Computed values

We ran HSE06 hybrid DFT on tetragonal MgHgSi2P4 (I-4) and found that its theoretical largest eigenvalue gap in the neighborhood of the Fermi level is 2.217 eV and its theoretical gap between the highest occupied and lowest unoccupied levels is 2.217 eV. When barium incorporated on the yttrium sublattice (BaY) in rhombohedral yttrium indium selenide (YInSe2) (R-3m) (1 of 7 replaced) is calculated with HSE06 hybrid DFT, the theoretical largest eigenvalue gap in the neighborhood of the Fermi level is 1.251 eV and the theoretical gap between the highest occupied and lowest unoccupied levels is 0.000 eV.